First-principles data

When tetragonal TcMn2P2 (#137) is calculated with r²SCAN, the magnetic moment is 1.1 μB per atom.

When trigonal Ta2CS2 (#156) is calculated with r²SCAN+rVV10, the magnetic moment is 0.0 μB per atom.

When rhombohedral Ca2ZnWO6 (#146) is calculated with HSE06, the magnetic moment is 0.0 μB per atom.

When tetragonal SrGa2Se4 (#82) is calculated with rev-vdW-DF2, the magnetic moment is 0.0 μB per atom.

We ran r²SCAN+rVV10 on Re(PO4)F (P-1) and found that its magnetic moment is 0.0 μB per atom.

When rhombohedral CaMg2Mn6P6 (#148) is calculated with r²SCAN+rVV10, the magnetic moment is 0.0 μB per atom.

We ran PBE on hexagonal K3Bi (P63/mmc) and found that its magnetic moment is 0.0 μB per atom.

We ran r²SCAN on rhombohedral Lu4O5I2 (#166) and found that its magnetic moment is 0.0 μB per atom.

We ran r²SCAN on RbKP2O6 (C2) and found that its magnetic moment is 0.0 μB per atom.

We ran HSE06 on alpha-Y2TiO5 and found that its magnetic moment is 0.0 μB per atom.

When monoclinic Li5AlS4 (#11) is calculated with r²SCAN, the magnetic moment is 0.0 μB per atom.

We ran PBE on cubic Gd2MgCu (#225) and found that its magnetic moment is 0.0 μB per atom.

When LiNi4O5 (I4/m) is calculated with r²SCAN, the magnetic moment is 0.0 μB per atom.

When CsHgCl2F (I4/mcm) is calculated with r²SCAN+rVV10, the magnetic moment is 0.0 μB per atom.

When rhombohedral KLi2Gd2As3 (#166) is calculated with r²SCAN, the magnetic moment is 0.0 μB per atom.

We ran HSE06 on orthorhombic HfI2Cl (#38) and found that its magnetic moment is 0.0 μB per atom.

When monoclinic Co2VO5 (#9) is calculated with r²SCAN, the magnetic moment is 0.0 μB per atom.

We ran r²SCAN on rhombohedral Pa2SiSe (#166) and found that its magnetic moment is 0.0 μB per atom.

When orthorhombic Tm5CuSi2 (#63) is calculated with r²SCAN (remark: 4f moments left out), the magnetic moment is 0.0 μB per atom.

We ran r²SCAN on orthorhombic Na2PdTe2 (#71) and found that its magnetic moment is 0.0 μB per atom.

We ran r²SCAN on trigonal LiCaTiF6 (#163) and found that its magnetic moment is 0.1 μB per atom.

We ran r²SCAN on monoclinic KLaSiS4 (#11) and found that its magnetic moment is 0.0 μB per atom.

We ran r²SCAN on orthorhombic LaCoNi4 (#65) and found that its magnetic moment is 0.5 μB per atom.

When ScAl(OH)6 (Pc) is calculated with r²SCAN+rVV10, the magnetic moment is 0.0 μB per atom.

We ran PBE on YPt2Al (R-3m) and found that its magnetic moment is 0.0 μB per atom.

We ran r²SCAN+U on Li2Fe3OsO8 (Cc) and found that its magnetic moment is 0.0 μB per atom.

We ran r²SCAN+rVV10 on triclinic W4Si8N16Se3 (#1) and found that its magnetic moment is 0.0 μB per atom.

We ran PBE on cubic Mn3IrSi (#198) and found that its magnetic moment is 0.5 μB per atom.

We ran r²SCAN on hexagonal HfTiB4 (#191) and found that its magnetic moment is 0.0 μB per atom.

We ran PBE on tetragonal FeGeAs2 (#122) and found that its magnetic moment is 0.0 μB per atom.

When triclinic BaGa2SiS6 (#1) is calculated with PBE, the magnetic moment is 0.0 μB per atom.

When tetragonal BaSr(O2)2 (#123) is calculated with HSE06, the magnetic moment is 0.0 μB per atom.